Within PBEsol, oxygen-deficient wurtzite Zn<sub>0.67</sub>Mg<sub>0.33</sub>O (4.17% of O sites vacant, no charge compensation) (stress-free, one quasi-random Zn32Mg16O46 cell) (remark: not checked against measurements) is found to have an a-axis lattice constant of 3.226 Å and a cell parameter c of 5.128 Å. Within RPBE//rev-vdW-DF2, the surface step NH<sub>2</sub>* + O* ⟶ NH* + OH* on NiSi<sub>2</sub>(111) terminated by Si is found to have an activation energy relative to the separately adsorbed reactants of 0.47 eV.